DFT results

| compound | system | theory | remark | result |
|---|---|---|---|---|
| CH3C(CH3)N adsorbed on Al-terminated Ni2Al3(10-11) | - | rev-vdW-DF2 | this method missed its lab check | formation energy taking CH₄(g), NH₃(g) and H₂(g) as reference states 1.15 eV |
| In substituting for Hf near the a-HfO₂/a-InGaZn₄O₇ interface | depth 2.6 Å in a-HfO₂ from interface 1, CN(O) = 7, EF at the a-InGaZn₄O₇ VBM, chemical potentials from tetragonal In and hcp Hf | HSE06 | one site in one model; a hybrid's energy for a metal is a doubtful reference; not checked against measurements | formation energy of the defect with charge q = +1 6.08 eV; formation energy of the defect with charge q = 0 7.78 eV |
| single H atom bound to the Al/Rh-terminated RhAl(110) slab already bearing 4.9 I adatoms per nm² | slab cell with a surface area of 1.01 nm² | optB88-vdW//rev-vdW-DF2 | the same calculation in rev-vdW-DF2 missed its lab check on clean surfaces | E_form (ref. H₂(g)) -0.27 eV; weakening of adsorption relative to the clean surface (positive if weaker) 0.16 eV |
| V_C near the nitrided SiO₂/4H-SiC interface on the polar faces | 1.3 Å into the 4H-SiC from interface 1, the Si face, (0001), of 4H-SiC against nitrided SiO2, at a site bonded to 4 Si, Fermi level at the VBM of 4H-SiC, against graphite | HISS | one site in one model; not checked against measurements | formation energy of the defect with charge q = 0 4.54 eV; formation energy of the defect with charge q = -1 7.74 eV; formation energy of the defect with charge q = -2 11.38 eV |
| CH3C(O)2CHC(O)O adsorbed on Rh(100) | - | RPBE//rev-vdW-DF2 | the same calculation in rev-vdW-DF2 missed its lab check | formation energy taking CH₄(g), H₂O(g) and H₂(g) as reference states 7.33 eV |
| interstitial Cl in non-crystalline Ga-Zn oxide of metal ratio Ga:Zn = 1:5 | for EF at the CB minimum and ½Cl₂ as the reservoir, at the position where Cl settles at charge -1 as chloride, with bond distances to Zn of 2.38, 2.41 and 2.67 Å | DD-PBE0 | a learned potential made the glass; not checked against measurements; one site in one model; includes a lasting rearrangement of the glass | formation energy at charge -1 -2.40 eV |
| In monovacancy near the interface of Al₂O₃-capped, As-terminated In₀.₅Ga₀.₅As(001) | 2.3 Å into the In0.5Ga0.5As from interface 2, the lower As-terminated (001) face of In0.5Ga0.5As against Al2O3, at a site bonded to 4 As, Fermi level at the VBM of In0.5Ga0.5As, against tetragonal In | HSE06 | one site in one model; includes a wider rearrangement of the stack; a hybrid's energy for a metal is a doubtful reference; not checked against measurements | formation energy of the defect with charge q = -2 3.72 eV; formation energy of the defect with charge q = -3 4.98 eV |
| an O vacancy near the interface of orthorhombic Hf0.5Zr0.5O2(100) on amorphous Al2O3 | 3.9 Å into the amorphous Al2O3 from interface 2, at a site bonded to 3 Al, Fermi level at the VBM of orthorhombic Hf0.5Zr0.5O2, against O2 molecules | HISS | one site in one model; not checked against measurements | formation energy of the defect with charge q = +1 2.73 eV |
| interstitial F in non-crystalline Ga-Zn oxide of metal ratio Ga:Zn = 1:2 | site where it relaxes to a fluoride ion in the -1 charge state, d(F–Zn) = 2.04, 2.11, 2.14 Å, EF = EC, μ_F = ½E(F₂) | HSE06 (relaxed in HSE06) | a learned potential made the glass; not checked against measurements; one site in one model | formation energy at charge -1 -3.56 eV |
| SiH₂Cl_ad on the Si termination of tetragonal MoSi₂(112) already bearing Cl adatoms at an areal density of 8.1 nm⁻² | slab cell with a surface area of 1.24 nm² | optB88-vdW//rev-vdW-DF2 | the same calculation in rev-vdW-DF2 missed its lab check on clean surfaces; the surface itself rearranges; the layer rearranges into a higher form than its reference, and a lower one may exist; the layer has a lower arrangement that the search missed; may include a further rebuilding of the surface | formation energy taking SiH₄(g), HCl(g) and H₂(g) as reference states -0.50 eV |
| interstitial O atom close to the interface between Al₂O₃ and 4H-SiC(0001) | 0.4 Å into the amorphous Al2O3 from interface 2, the C face, (000-1), of 4H-SiC against Al2O3, bonded to 1 C + 2 Si at charge +2, bonded to 1 Al + 1 C at charge -2, Fermi level at the VBM of 4H-SiC, against O2 molecules | HSE06 | one site in one model; includes a wider rearrangement of the stack; involves a charge that breaks a bond of the interface's own; not converged with the cell's size; not checked against measurements | formation energy of the defect with charge q = -1 -0.49 eV; formation energy of the defect with charge q = -2 0.00 eV |
| cyclo[CCCH2CH2CCHCH2CH] adsorbed on Ir(100) | - | r2SCAN+rVV10//rev-vdW-DF2 | the same calculation in rev-vdW-DF2 missed its lab check | formation energy (reference species: CH₄(g), H₂(g)) 6.97 eV |
| atomic Ti adsorbed on Al-terminated γ-TiAl(110) precovered with 15.3 Al per nm² | slab cell with a surface area of 1.37 nm² | rev-vdW-DF2 | this method missed its lab check on clean surfaces | E_f vs. bulk Ti 0.71 eV; weakening of adsorption relative to the clean surface (positive if weaker) 0.13 eV |
| Ni(CH3CH(CH3)NCHCHNC(CH3)CH3) adsorbed on Ni/Si-terminated NiSi(010) (axes b < a < c) | - | r2SCAN+rVV10//rev-vdW-DF2 | the same calculation in rev-vdW-DF2 missed its lab check | E_form using solid Ni and CH₄, NH₃ and H₂ gases as references 5.67 eV |
| adsorbed CoCl on CoAl(110) (mixed Al/Co termination, Al precoverage 14.3 nm⁻²) | slab cell with a surface area of 0.91 nm² | RPBE//rev-vdW-DF2 | the same calculation in rev-vdW-DF2 missed its lab check on clean surfaces; the surface itself rearranges; an adsorbed state may be short-lived | E_form (ref. Co(s), HCl(g), H₂(g)) -1.00 eV |
| Al(CH3) adsorbed on Al-terminated Al3Ti(110) precovered with 5.7 Al(CH3) per nm² | slab cell with a surface area of 1.4 nm² | r2SCAN+rVV10//rev-vdW-DF2 | the same calculation in rev-vdW-DF2 missed its lab check on clean surfaces; the layer has a lower arrangement that the search missed; the search may have missed a lower arrangement of the layer | E_form (ref. Al(s), CH₄(g), H₂(g)) 0.30 eV; weakening of adsorption relative to the clean surface (positive if weaker) 0.29 eV |
| an O vacancy in amorphous In2O3 (in cells of 150 atoms) | mean over sites, Fermi level at the conduction band minimum, against ½O2 | r2SCAN | a learned potential made the glass; not checked against measurements | formation energy at charge +2 1.26 eV |
| a Ge vacancy near the interface of GeO2 on Ge(001) | 0.1 Å into the amorphous GeO2 from interface 2, at a site bonded to 1 Ge + 3 O, Fermi level at the VBM of Ge, against Ge | HISS | one site in one model; includes a wider rearrangement of the stack; the carrier is trapped on other atoms nearby; not converged with the cell's size; not checked against measurements | formation energy of the defect with charge q = +1 1.47 eV |
| H interstitial in 3:1:2 (In:Si:Zn) amorphous In-Si-Zn oxide | mean over sites, EF = E_CBM, vs. ½H₂ | HSE06 | a learned potential made the glass; not checked against measurements; some of its traps are shallow in r2SCAN, and may ionise in a larger cell | formation energy at charge -1 0.43 eV |
| atomic O adsorbed on Mo(321) precovered with 2.7 CH2CHCH2 per nm² | 1.11 nm² cell | r2SCAN+rVV10//rev-vdW-DF2 | the same calculation in rev-vdW-DF2 missed its lab check on clean surfaces | formation energy (reference species: H₂O(g), H₂(g)) -1.82 eV; weakening of adsorption relative to the clean surface (positive if weaker) 0.13 eV |
| an O vacancy near the interface of SiO2 on Si0.75Ge0.25(110) strained to Si | 5.1 Å into the amorphous SiO2 from interface 1, at a site bonded to 2 Si, Fermi level at the VBM of Si0.75Ge0.25, against O2 molecules | HSE06 | one site in one model; its rebonding leaves an atom further out short of a bond; the defect moves or rebonds away from this site; not converged with the cell's size; not checked against measurements | formation energy of the defect with charge q = +2 6.61 eV |
| near-interface oxygen vacancy in a-La₂O₃/a-SiO₂ | site with 3 La and 1 Si neighbors in amorphous La₂O₃, 0.8 Å away from interface 2, electron chemical potential at the a-La₂O₃ VBM, with respect to O₂ molecules | HISS | one site in one model; not checked against measurements | formation energy of the defect with charge q = 0 6.10 eV |
| SiICH3 adsorbed on Si-terminated ZrSi2(021) (axes c < a < b) | - | rev-vdW-DF2 | this method missed its lab check | formation energy w.r.t. CH₄(g) + SiH₄(g) + HI(g) + H₂(g) -1.58 eV |
| interstitial O in non-crystalline In-Zn oxide of metal ratio In:Zn = 1:1 | at a site where it rests at charge 0 as a peroxide ion, with O bonded to Zn at 1.99 Å, Zn at 2.16 Å, In at 2.21 Å, and O bonded to Zn at 2.12 Å, Zn at 2.19 Å, In at 2.30 Å, Fermi level at the conduction band minimum, against ½O2 | HSE06 (relaxed in HSE06) | a learned potential made the glass; not checked against measurements, and a related check on crystals missed; one site in one model; includes a lasting rearrangement of the glass | formation energy at charge -1 0.51 eV; formation energy at charge -2 -0.55 eV |